Calculations on N_O in amorphous In-Ga-Zn-O (In:Ga:Zn = 2:2:1) (at an O site originally bonded to Ga at 1.83 Å, Ga at 1.87 Å, In at 2.19 Å) with HSE06 (relaxed in HSE06) (remark: a learned potential made the glass; not checked against measurements, and a related check on crystals missed; one site in one model) yield an effective correlation energy U of 0.13 eV.
Calculations on an O vacancy near the interface of Al2O3 on GaN(0001) (3.8 Å into the amorphous Al2O3 from interface 2, the N face, (000-1), of GaN against Al2O3, at a site bonded to 4 Al) with r²SCAN (remark: one site in one model; not converged with the cell's size; a lower structure may be missing; the same calculation in HSE06 missed its lab check) yield an effective correlation energy U (charge +1) of -0.38 eV.
Calculations on nitrogen incorporated in place of oxygen in the amorphous Ga2O3 network (at an O site originally bonded to Ga at 1.81 Å, Ga at 1.89 Å, Ga at 1.90 Å) with HSE06 (remark: a learned potential made the glass; not checked against measurements, and a related check on crystals missed; a single hole may be bound too weakly; one site in one model) yield an effective correlation energy U of -0.04 eV.
With HISS, we obtain for interstitial O2 in a-InGaZnO with In:Ga:Zn = 1:4:1 (at a site beside a void where it rests at charge 0 as a triplet O2 molecule, with O bonded to Zn at 2.37 Å, and O bonded to Zn at 2.50 Å) (remark: a learned potential made the glass; not checked against measurements, and a related check on crystals missed; one site in one model) an effective correlation energy U of 0.74 eV.
Calculations on an O vacancy near the interface of HfO2 on SiO2 on Si(001) (0.1 Å into the amorphous HfO2 from interface 2, the first interface of SiO2 with HfO2, at a site bonded to 2 Hf + 1 Si) with HSE06 (remark: one site in one model; a nearby site is lower; a lower state of another sort isn't counted; the defect moves or rebonds away from this site; not converged with the cell's size; this method missed its lab check) yield an effective correlation energy U (charge 0) of 1.67 eV.
Calculations on one N atom replacing one O atom in amorphous In-Ga oxide (In:Ga atomic ratio 3:1) (at an O site originally bonded to Ga at 1.97 Å, In at 2.12 Å, In at 2.19 Å, In at 2.32 Å) with HISS (remark: a learned potential made the glass; not checked against measurements, and a related check on crystals missed; a single hole may be bound too weakly; one site in one model) yield an effective correlation energy U of 0.23 eV.
With HSE06, we obtain for interstitial C near the SiO2/4H-SiC interfaces on both polar faces (0.6 Å into the amorphous SiO2 from interface 2, the C face, (000-1), of 4H-SiC against SiO2, bonded to 1 C + 2 O at charge +2, bonded to 1 C + 1 H + 1 O + 1 Si at charge -2) (remark: one site in one model; includes a wider rearrangement of the stack; the defect moves or rebonds away from this site; this method missed its lab check) an effective correlation energy U (charge -1) of 0.07 eV.
Calculations on interstitial O2 in a-InGaZnO with In:Ga:Zn = 2:1:3 (mean over sites beside voids) with r²SCAN (remark: a learned potential made the glass; not checked against measurements, and a related check on crystals missed) yield an effective correlation energy U of 0.03 eV.
Calculations on interstitial H near the interface of monoclinic ZrO2(001) on amorphous SiO2 (6.3 Å into the amorphous SiO2 from interface 1, bonded to 1 O at charge +1, bonded to 1 Si at charge -1) with HISS (remark: one site in one model; its depth differs with its charge; the same calculation in HSE06 missed its lab check) yield an effective correlation energy U (charge 0) of -1.07 eV.
Calculations on V_O defect in the interface region of a-Al2O3 on a-InGa3Zn2O8 (4.0 Å into the amorphous InGa3Zn2O8 from interface 1, at a site bonded to 2 Ga + 1 In) with r²SCAN (remark: one site in one model; a nearby site is lower; a lower state of another sort isn't counted; not converged with the cell's size; a lower structure may be missing; the same calculation in HSE06 missed its lab check) yield an effective correlation energy U (charge +1) of -0.47 eV.
With HSE06 (relaxed in HSE06), we obtain for one N atom replacing one O atom in amorphous Ga-Zn oxide (Ga:Zn atomic ratio 1:5) (at an O site originally bonded to Ga at 1.87 Å, Zn at 2.02 Å, Zn at 2.03 Å, Zn at 2.12 Å) (remark: a learned potential made the glass; not checked against measurements, and a related check on crystals missed; one site in one model) an effective correlation energy U of 0.28 eV.
Calculations on interstitial O in amorphous In-Ga-Zn oxide (In:Ga:Zn = 3:1:1) (at a site where it rests at charge 0 as a peroxide ion, with O bonded to Zn at 2.00 Å, In at 2.19 Å, In at 2.21 Å, and O bonded to In at 2.33 Å, In at 2.42 Å, Zn at 2.50 Å, In at 2.55 Å) with r²SCAN (remark: a learned potential made the glass; not checked against measurements, and a related check on crystals missed; a single hole may be bound too weakly; one site in one model) yield an effective correlation energy U of 0.07 eV.
With r²SCAN, we obtain for N on O's site in amorphous In-Ga-Zn oxide (In:Ga:Zn = 1:3:2) (at an O site originally bonded to Ga at 1.85 Å, In at 2.09 Å, In at 2.09 Å) (remark: a learned potential made the glass; not checked against measurements, and a related check on crystals missed; a single hole may be bound too weakly; one site in one model) an effective correlation energy U of 0.06 eV.
With HSE06, we obtain for self-trapped holes (peroxide, charge state +2) in amorphous In-Ga-O (In:Ga = 1:5) (on atoms within a few Å of an O site at the top of the valence band, originally bonded to Ga at 1.81 Å, Ga at 1.98 Å, In at 2.07 Å) (remark: a learned potential made the glass; not checked against measurements, and a related check on crystals missed; a single hole may be bound too weakly; one site in one model) an effective correlation energy U of -0.30 eV.
Calculations on a-Ga-Zn-O (Ga:Zn = 2:1) containing an O_i defect (at a site where it rests at charge 0 as a peroxide ion, with O bonded to Ga at 1.89 Å, Zn at 2.22 Å, and O bonded to Ga at 1.86 Å, Zn at 2.05 Å) with HSE06 (remark: a learned potential made the glass; not checked against measurements, and a related check on crystals missed; a single hole may be bound too weakly; one site in one model) yield an effective correlation energy U of -0.63 eV.
Calculations on substitutional N at the O site in low-density amorphous InGaZnO4 (ρ = 5.53 g/cm³) (at an O site originally bonded to Zn at 2.07 Å, In at 2.09 Å, In at 2.15 Å, Zn at 2.17 Å) with DD-PBE0 (remark: a learned potential made the glass; not checked against measurements, and a related check on crystals missed; a single hole may be bound too weakly; one site in one model) yield an effective correlation energy U of 0.88 eV.
Calculations on an O vacancy near the interface of amorphous HfO2 on monolayer WSe2 (1.5 Å into the amorphous HfO2 from interface 2, at a site bonded to 3 Hf) with HSE06+D3(BJ) (remark: one site in one model; a nearby site is lower; a lower state of another sort isn't counted; a lower structure may be missing; this method missed its lab check) yield an effective correlation energy U (charge +1) of 0.01 eV.
Calculations on interstitial H atom in the vicinity of the a-Al2O3/a-SiO2 interface (2.1 Å into the amorphous Al2O3 from interface 1, bonded to 1 O at charge +1, bonded to 2 Al at charge -1) with HISS (remark: one site in one model; its depth differs with its charge; the same calculation in HSE06 missed its lab check) yield an effective correlation energy U (charge 0) of -3.05 eV.
With HISS, we obtain for a Si dangling bond (backed by three Si) near the interface of SiO2 on Si(001) under 1.5% biaxial tension (0.9 Å into the Si from interface 2) (remark: one site in one model; the same calculation in HSE06 failed its lab check) an effective correlation energy U (charge 0) of 1.31 eV.
Calculations on self-trapped holes (a peroxide at charge +2) in amorphous In-Ga oxide (In:Ga = 1:2) (on atoms within a few Å of an O site at the top of the valence band, originally bonded to Ga at 1.85 Å, Ga at 1.89 Å, Ga at 1.92 Å) with HISS (remark: a learned potential made the glass; not checked against measurements, and a related check on crystals missed; a single hole may be bound too weakly; one site in one model) yield an effective correlation energy U of -0.92 eV.
With TASK, we obtain for the •Si≡O3 defect near the interface of SiO2 on Si-strained Si0.75Ge0.25(110) (4.3 Å into the amorphous SiO2 from interface 2) (remark: one site in one model; the same calculation in HSE06 missed its lab check) an effective correlation energy U (charge 0) of 2.10 eV.
Calculations on V_O defect in the interface region of a-ZrO2 on a-Al2O3 (0.9 Å into the amorphous Al2O3 from interface 1, at a site bonded to 2 Al + 1 Zr) with HSE06 (remark: one site in one model; includes a wider rearrangement of the stack; not converged with the cell's size; a lower structure may be missing; this method missed its lab check) yield an effective correlation energy U (charge +1) of -0.89 eV.
Calculations on O interstitial in amorphous In-Ga-Zn-O (In:Ga:Zn = 1:2:1) (at a site where it rests at charge 0 as a peroxide ion, with O bonded to Zn at 2.03 Å, In at 2.17 Å, and O bonded to In at 2.18 Å, In at 2.25 Å, In at 2.52 Å) with DD-PBE0 (remark: a learned potential made the glass; not checked against measurements, and a related check on crystals missed; a single hole may be bound too weakly; one site in one model) yield an effective correlation energy U of -0.43 eV.
Calculations on a-In-Zn-O (In:Zn = 2:1) containing an O_i defect (mean over sites) with HSE06 (relaxed in HSE06) (remark: a learned potential made the glass; not checked against measurements, and a related check on crystals missed) yield an effective correlation energy U of -0.83 eV.